DFT results

When Ni<sub>3</sub>Pt<sub>4</sub> [Immm] is calculated with DFT (r2SCAN), the mass per unit volume is 16.82 g/cc, the ΔE vs. competing phases is 15 meV atom⁻¹, the cohesive energy per atom is 5.35 eV per atom and the N(E<sub>F</sub>) is 0.87 per eV per atom.

When B1 YP is calculated with r²SCAN+rVV10, the mass per unit volume is 4.38 g/cc, the cohesive energy per atom is 5.83 eV per atom and the N(E<sub>F</sub>) is 0.077 per eV per atom. In the lab, YP (Fm-3m) shows a density of 4.32 g/cm³ (X-ray) and a cohesive energy of 1051 kJ/mol (heats of formation).